Computed values

compound & space group & system & method & remark & result \\
\hline
CrRbSe$_{2}$ & R-3m & parallel spin configuration & optPBE-vdW & - & net moment 0.75 μB/atom \\
MoZr$_{4}$N$_{5}$ & R-3m & - & BEEF-vdW & - & energy of formation -1.35 eV/atom \\
AlZr$_{3}$P & Cmcm & - & r²SCAN & without LO-TO splitting & top optical phonon 446 cm-1 \\
Sc3AgZn2 & P-3m1 & - & MS-B86bl & - & density of states within about 0.2 eV of the Fermi level 0.746 states/eV per atom \\
AgMnF₃ & Pm3̄m, cubic & - & DFT-LDA & - & energy of formation -1.90 eV/atom \\
Fe$_{6}$C$_{3}$N$_{2}$ & R-3m & under 4 GPa pressure & HSE & - & volume 8.7 Å³/atom \\
Ru$_{2}$La$_{3}$Ge$_{3}$ & C2/m & under biaxial strain of -1% in the (010) plane & r²SCAN & - & lattice constant a 16.15 Å; lattice constant b 4.515 Å; lattice constant c 5.202 Å; density 7.470 g/cm³; mean distance to the nearest neighbour 2.710 Å; shortest distance from Ge to its first shell of neighbours 2.441 Å \\
In5GaAl2N4Sb4 & Pm & - & PET-MAD-S 1.6 (machine-learned potential) & - & shear modulus (Hill average) 24.03 GPa; Young's modulus (Hill average) 64.39 GPa; Poisson's ratio (Hill average) 0.340; longitudinal speed of sound in a polycrystal 4.131 km/s; transverse speed of sound in a polycrystal 2.035 km/s; elastic Debye temperature 242.1 K \\